Si–O bond cleavage in Si(OH)3-OH by F⁻ in aqueous solution, no explicit water beyond the model, etchant concentration 1 mol·L⁻¹, associative mechanism | ωB97M-V/SMD//B3LYP-D4 (remark: this method missed its lab check; with so few waters the separated reactants lie too high, so the etchant seems too reactive) | ΔE_elec of the reactant complex vs. separated reactants: -58.1 kJ mol⁻¹ | electronic energy ΔE of the first TS (formation of the silicon-fluorine bond) with the isolated reactants as zero: -56.6 kJ mol⁻¹ | ΔEel(separated reactants → intermediate adduct): -84.9 kJ mol⁻¹ | relative electronic energy of transition state 2 (Si-O scission and H transfer, separated reactants as zero): -10.6 kJ mol⁻¹ | electronic energy change from the isolated reactants to the product complex: -62.3 kJ mol⁻¹
the aqueous cleavage of the Si-O bond of Si(OH)3-OC(O)CH3 (a cluster model of deposited SiO2) by water (helped by H3PO4), 3 further explicit waters, etchant at 1 mol/L, associative path | ωB97M-V/SMD//B3LYP-D4 (remark: this method missed its lab check) | ΔE_elec of the reactant complex vs. separated reactants: -56.2 kJ mol⁻¹ | electronic energy of formation of the first intermediate (adduct) from the isolated reactants: -36.2 kJ mol⁻¹ | second-step (H transfer) transition-state electronic energy relative to the reactants at infinite separation: -21.9 kJ mol⁻¹ | electronic energy of the second reaction intermediate (adduct) measured from the reactants at infinite separation: -27.6 kJ mol⁻¹ | TS3 electronic energy (Si-O bond breaks, vs. free reactants): -16.0 kJ mol⁻¹ | electronic energy change from the isolated reactants to the product complex: -66.3 kJ mol⁻¹
cleavage of the Si–O bond in Si(OH)2F-OH by aqueous H2F3⁻, associative pathway, 3 additional explicit waters, etchant concentration 1 mol/L | ωB97M-V/SMD//B3LYP-D4 (remark: this method missed its lab check) | ΔE_elec of the reactant complex vs. separated reactants: -64.1 kJ mol⁻¹ | electronic energy ΔE of the first TS (formation of the silicon-fluorine bond) with the isolated reactants as zero: -42.8 kJ mol⁻¹ | electronic energy of formation of the first intermediate (adduct) from the isolated reactants: -69.8 kJ mol⁻¹ | ΔE(TS2, 3 H transfers) relative to separated reactants: -45.1 kJ mol⁻¹ | electronic energy of the second reaction intermediate (adduct) measured from the reactants at infinite separation: -71.9 kJ mol⁻¹ | TS3 electronic energy (Si-O bond breaks, vs. free reactants): -58.9 kJ mol⁻¹
wet-chemical oxidation of the Si-Si bond in the silicon model cluster SiH3-SiH3 by aqueous HO2⁻, stepwise oxidation, etchant concentration 1 mol/L, no extra explicit H2O | ωB97M-V/SMD//B3LYP-D4 (remark: this method missed its lab check; with so few waters the separated reactants lie too high, so the etchant seems too reactive) | ΔE_elec of the reactant complex vs. separated reactants: -8.8 kJ mol⁻¹ | electronic energy ΔE of the first TS (formation of the silicon-oxygen bond) with the isolated reactants as zero: -6.9 kJ mol⁻¹ | electronic energy of the first intermediate relative to the separated reactants (with the bond whole): -51.1 kJ/mol | electronic energy of the second transition state relative to the separated reactants (Si-O forms and Si-O breaks): -24.9 kJ/mol | electronic energy of the second reaction intermediate (adduct) measured from the reactants at infinite separation: -51.0 kJ mol⁻¹ | electronic energy of the third transition state relative to the separated reactants (Si-O forms, Si-Si breaks and O-O breaks): -21.2 kJ/mol